First-principles data

[PET-OMat-S (machine-learned potential)] monoclinic ordered Hf0.5Zr0.5O2 [#7], under 7.5 GPa pressure: cell volume per atom = 11.3 Å³/atom
[MACE-MPA-0+D3(BJ) (machine-learned potential)] Ta2O5 [Pmmn]: total energy with respect to the I4/mmm structure = -172.9 meV/atom
[PET-OMat-S (machine-learned potential)] monoclinic PtPd2Ni5Si8 [#6]: bulk modulus K = 159 GPa
[GGA-PBEsol] trigonal ordered Ga0.5Al0.5N [#156], -1% biaxial strain parallel to (11-20): calculated band-gap energy = 2.91 eV
[GGA-PBEsol] infinite-layer CaCoO2 [#123], +2% strain along [100], no Poisson relaxation: calculated band-gap energy = 0.00 eV
[GGA-PBEsol] monoclinic ordered Ga0.25Al0.75N [#6], Pm ordering, 38% unlike pairs: calculated density = 4.014 g cm⁻³, avg. NN distance r_NN = 1.897 angstrom, a = 5.417 angstrom, b-axis length = 3.130 angstrom, lattice parameter c = 10.09 angstrom, ∠(a, c) of the conventional cell = 90.00 degrees
[HSE06@PBE] In2GaAlO6 [P-6m2], -2.25% biaxial strain in the (0001) plane: calculated direct band gap = 4.021 eV
[MACE-MPA-0 (machine-learned potential)] Pt5S7Se3 [P3m1], P3m1 order with 30% unlike pairs (remark: doubtful: it includes the strain energy of another functional's geometry): energy difference ΔE with respect to the P3m1 arrangement having 20% dissimilar-atom pairs = -6.319 meV/atom